HSEsol run on rhombohedral lanthanum cobalt oxide, Ni on the Co site (Ni_Co), 1-in-8 replacement finished: net μ_spin per cell = 3 μ_B, largest atomic spin magnetic moment = 1.659 μ_B